Simulation summary

When Ba2RhCuSb2 (space group P-6m2) is calculated with r²SCAN+rVV10, the electronic density of states at the Fermi level N(EF) is 0.72 per eV per atom.